Computed values

r²SCAN+rVV10 predicts that the 180° domain wall on (010) in polar orthorhombic (Pca21) HfO₂ (with the tetragonal pattern kept and the polar layers in register) has a mean bond length of Hf (inside a domain) of 2.143 Å, a mean bond length of Hf (at the wall) of 2.160 Å and a mean bond length of Hf (at the moving wall's transition state) of 2.148 Å.